Computed values

| Crystal | Symmetry | Case | Theory | Remark | Result |
|---|---|---|---|---|---|
| Mg₃ZnAl₃Ge₂(101̄0) slab | P6̄2m | 11.7 Å thin film | LDA | doubtful | DOS within ~0.2 eV of EF 0.278 states/eV per atom |
| TaIrZn2 | I-4m2 | (100) surface, 6.3 Å film | PBEsol | - | surface energy per unit area 2.11 J/m2 |